Sc3Na6Sb5Se15 [Cm], spin polarisation off / r2SCAN+rVV10 / volume 24.9 Å³ per atom
Ga2Co [Fddd] / r2SCAN / net magnetic moment μ 0.33 μ_B/atom
CrSn2O12P2 [P21/c] / r2SCAN+rVV10 / E_form -2.09 eV per atom
Al2In4S9 [Cmc21], (010) facet / the study of adsorption in HSE06+D4 (starting from r2SCAN+rVV10's structures) / O* adsorption energy ΔE_ads (hybrid DFT, HSE06+D4) 1.68 eV / OH adsorption energy (HSE06+D4) 1.81 eV / oxygen adsorption energy minus OH adsorption energy from HSE06 with the D4 dispersion correction -0.14 eV
HfCs2I4Br2 [P42/mnm] / r2SCAN+rVV10 / E_form -1.61 eV per atom
ScBiO4 [Cmmm] / HSE06 / calculated direct band gap 1.75 eV
AlHfAu2 [Fm-3m] / r2SCAN / γ (most stable face and termination) 1.02 J m-2 / work function Φ for the most stable facet and termination 4.44 eV / Al fraction of the lowest-energy surface in top view 34 %
Co2Nb3Si [Fd-3m] / r2SCAN / maximum local magnetic moment 1.22 μB / magnetization 0.32 T / spin polarization ratio at the Fermi energy (absolute value) 23 % / E(lowest non-FM order) − E(FM) 10.2 meV per magnetic atom